Calculated properties

NbRu3Si2 in P4/mmm was studied in r²SCAN, where its V/N equals 13.4 A^3/atom.
Within PET-OMat-S (machine-learned potential), Pd1 Ti1 Zr1 in P4/nmm (remark: doubtful: it relaxed to a cell whose proportions differ from the given one's by over 8%) is found to have a V/N of 18.2 A^3/atom.
Within r²SCAN, Au1 Cd1 Cs1 Te2 in Cmme is found to have a V/N of 37.4 A^3/atom.
As2 B4 P1 Sb1 in R3m (-0.5% biaxial strain in the (11-20) plane) was studied in r²SCAN, where its V/N equals 14.1 A^3/atom.